First-principles data

compound; symmetry; system; method; remark; result
Ru; P63/mmc; interstitial P, most stable site, P next to 6 Ru, P taken from P2 gas; r2SCAN+rVV10 on rescaled r2SCAN geometries; "not checked against measurements; the small cell strains the interstitial, raising its energy"; "solution energy without ZPE correction 2.35 eV; dissolution energy with r2SCAN zero-point correction 2.41 eV"
isolated Ge⁰–Sb⁰ atom pair; -; lowest state found, classical two-body scattering using the repulsive portion of V(R), COM collision energy; scalar-relativistic r2SCAN; not checked against measurements; "momentum-transport cross section for collisions at 100 eV 4.59 Å²; momentum-transport cross section for collisions at 300 eV 2.95 Å²; momentum-transport cross section for collisions at 1000 eV 1.66 Å²; momentum-transport cross section for collisions at 3000 eV 0.866 Å²"
gas-phase reaction Mn2(CO)10 → 2 Mn(CO)5; -; -; ωB97M(2)//PBE0-D3(BJ); "not checked against measurements; far from the other functionals; the dimer is a loose pair"; 298 K dissociation enthalpy 229.1 kJ mol⁻¹
2H-MoTe2 (P63/mmc) with Nb on 3.12% of the Mo sites (4.1×10²⁰ cm⁻³); -; bulk layered crystal, periodic array of neutral dopants, at the undoped r2SCAN+rVV10 lattice, no spin-orbit coupling; LAK on r2SCAN+rVV10 geometries; the same calculation in HSE06 missed its lab check; "hole optical mass from rigid-band filling of the pure host to the same carrier concentration 1.14 m₀; rigid-band unscreened plasma energy of the pristine host at equal hole density 0.700 eV"
aqueous-phase ligand substitution [Ba(H2O)9]²⁺ + C6H4O2²⁻ → [Ba(C6H4O2)(H2O)7] + 2 H2O; -; ligand, in any protonation state: catecholate; ωB97M-V/SMD//B3LYP-D4 with 12 explicit outer waters; "this method missed its lab check; the method's mean absolute error on like measurements is 1.8 log units"; "log K for binding at 25 °C 5.8; standard free energy of reaction (ΔG°_r, 25 °C) -33.2 kJ mol⁻¹"
low-cristobalite SiO2(101) carrying 4.9 single silanol (≡Si–OH) sites per nm²; -; "etch step (*O)3TiF + HF(g) + H2O(g) → (*O)2TiF2···*OH + H2O(g) (HF adding across the Ti-O back bond, with H2O as the proton's relay; Ti in place of the reacting Si atom), 1.63 nm² surface cell"; transition-state theory on RPBE//r2SCAN+rVV10; "r2SCAN+rVV10 missed its lab check on barriers; a lower adsorbed state, with the proton already passed, may exist; the products lie above the transition state"; "log₁₀ of the surface reaction rate constant k (s⁻¹) from the adsorbed state at 25 °C 8.2; log₁₀ of the surface reaction rate constant k (s⁻¹) from the adsorbed state at 250 °C 10.0; log₁₀ of the surface reaction rate constant k (s⁻¹) from the adsorbed state at 600 °C 11.0"
gas-phase reaction SbOF2⁻ → SbF2 + O⁻; -; -; ωB97M-V//ωB97X-D3(BJ); not checked against measurements; ΔE of dissociation at 0 K 5.50 eV
a free-standing (-111) film of 6 cation layers cut from monoclinic (P21/c) Hf0.5Zr0.5O2; -; Hf and Zr in alternate planes, 2×1 cell, bare; r2SCAN+rVV10; "the same calculation in HSE06 missed its lab check; the k-mesh can miss a band edge"; ionisation energy from the bulk band edge (mean of both faces) 7.21 eV
single interstitial Al atom in a-Ru80P20; -; geometry-optimized from the largest cavities, site average; DFT-r2SCAN; "not checked against measurements; a learned potential made the glass; other atoms move most in some hops"; transition-state solution energy for the easiest hop, relative to bulk aluminum 0.60 eV
iridium thermal ALD on the Ir(111) surface by alternating Ir(CH2CHCH2)3 and HCOOH pulses; -; doses: 10 Pa for 2 s then 100 Pa for 10 s, with 5 s purges; a mean-field microkinetic model on optB88-vdW//rev-vdW-DF2 (worse than guessing on published processes); "this model missed its lab check; the precursor already loosens a ligand as it lands; the model has no sink for the precursor's carbon, so any that stays limits growth; no sign that the precursor is stable"; highest temperature of the ALD window, scanned from 50 to 400 °C 350 °C
IGZO; P2/m, No. 10; Fe_Ga, ordered cations, spin moment of 4 μB in the +1 charge state and 5 μB in the 0 charge state; DFT-HSE06; such barriers missed their lab check, and real ones can be far lower; "classical electron-capture energy barrier from the crossing of the configuration-coordinate curves, initial charge +1 0.27 eV; Marcus barrier for conduction-band electron capture by the +1 charge state 0.44 eV; hole capture barrier E_b (classical, CCD, initial charge state q = 0) 0.02 eV; hole capture barrier from Marcus theory (initial charge state 0) 0.04 eV"
anatase TiO2:Zr (5 Zr_Ti per 8 f.u.); -; single SQS, zero stress, space group P2; HSE06 on r2SCAN+rVV10 geometries; not checked against measurements; theoretical energy gap 4.44 eV
(0001) face of beta-Si3N4 carrying 6.0 NH2 sites and 6.0 NH sites per nm²; -; "band of the rock of CH3 bonded to Si (the 3rd highest in wavenumber of 4 such; one mode per cell) at the reacting site after the step N-H* + SiMe3(NMe2) → N-SiMe2(NMe2)* + CH4, cell area 1.5 nm²"; r2SCAN+rVV10; "not checked against measurements; the product may have lower forms"; per-cell infrared absorption intensity for light polarized normal to the surface 0.0 km/mol
Mo30Si45N25 (amorphous); -; quenched from the melt; r2SCAN on PBEsol geometries; a learned potential made the glass; electronic DOS N(ε_F) per atom 0.32 states/(eV atom)
a-InGaZnO (In:Ga:Zn = 1:4:1); -; "O atom (bonded to 3 Ga; 3.75 Å from the defect) at interstitial H (charge +1; as a hydroxyl; nearest metals Ga at 2.5 Å, Ga at 2.5 Å, Ga at 2.7 Å, Ga at 2.7 Å and Ga at 2.8 Å)"; LAK on r2SCAN geometries; "such values missed their lab check; a learned potential made the glass"; ¹⁷O QCC (C_Q) 4.38 MHz
electron-impact dissociative attachment of AlF2Br gas forming AlF2 and Br⁻; -; -; r2SCAN-D4//ωB97X-D3(BJ); not checked against measurements; thermodynamic threshold (T = 0 K) 0.90 eV
CH2CHCHCHO* → CH2CHCHCO* + H* on Rh(111); -; -; RPBE//rev-vdW-DF2; not checked against measurements; Δ_rE for separately adsorbed species -0.24 eV
the fourth transition state in the aqueous cleavage of the Si-N bond of Si(OH)3-N(SiH3)2 (a cluster model of silicon nitride) by two HF; -; "3 further explicit waters, etchant at 1 mol/L, its parts already together, associative path; at this point: Si-N breaks and 2 H transfers"; ωB97M-V/SMD//B3LYP-D4; -; "WBI(Si–N_leaving) 0.20; IAO partial charge of the central Si 1.95 e; intrinsic atomic orbital (IAO) charge of the departing nitrogen -1.14 e"
hydroxylated (-111)-oriented monoclinic HfO2 surface with 2.3 × 10¹⁴ terminal and 2.3 × 10¹⁴ bridging OH per cm²; -; "band of the bend of OH bonded to Hf and Zn (the higher in wavenumber of 2 such; one mode per cell) at the reacting site after the step O-H* + ZnEt2 → O-ZnEt* + C2H6, cell area 1.3 nm²"; rev-vdW-DF2; "not checked against measurements; the product may have lower forms"; per-cell infrared absorption intensity for light polarized normal to the surface 40 km/mol
MoOBr/Mo(110); -; -; detailed balance with unit sticking on optB88-vdW//rev-vdW-DF2; the same calculation in rev-vdW-DF2 missed its lab check on binding energies; "common logarithm of the desorption rate coefficient k_des in s⁻¹ at 200 °C -44.7; common logarithm of the desorption rate coefficient k_des in s⁻¹ at 300 °C -33.6; common logarithm of the desorption rate coefficient k_des in s⁻¹ at 400 °C -25.9"
Mg2TiIr5B2; P4/mbm, No. 127; -; DFT-r2SCAN; -; "lattice constant a 9.461 Å; cell length c 2.945 Å"
CH4/β-Ga2O3(010) adsorption system, bare surface; -; adsorbed without dissociation, 0.73/nm²; ωB97M-V//r2SCAN+rVV10; the surface is metastable, as it has a lower form; E_slab+ads − E_slab − E_ads,free -0.36 eV
CaPtP; Pmc2_1, No. 26; relaxed using the r2SCAN functional, a the shortest axis and b the longest; r2SCAN with spin–orbit coupling; "its Fermi surface is small, so slight doping could change this greatly; it has a gap, or nearly one, in some functional, so may be no metal"; v_F (Fermi-surface average) 2.52 ×10⁵ m/s
interstitial H near the interface of amorphous Al2O3 on amorphous SiO2; -; 3.6 Å into the amorphous SiO2 from interface 2, bonded to 1 O at charge +1, bonded to 1 Si at charge -1, Fermi level at the VBM of amorphous Al2O3, against H2 molecules; DFT-r2SCAN; "one site in one model; not checked against measurements"; "defect formation energy E_f for q = +1 -1.74 eV; defect formation energy E_f for q = -1 4.62 eV"